[r²SCAN] ordered Ga0.25Al0.75P in P-43m, Ce-for-Al substitution, ordered alloy: Bader charge of the Ce atom in charge state +1 = 1.72 e, Bader charge of the Ce atom in charge state 0 = 1.66 e
[r²SCAN] ordered In0.125Al0.875N in Cm, Ce-for-Al substitution, chemically ordered alloy, 2a site, 4 N neighbors, mean bond length 1.91 Å: Bader charge of the Ce atom in charge state +1 = 2.04 e, Bader charge of the Ce atom in charge state 0 = 1.79 e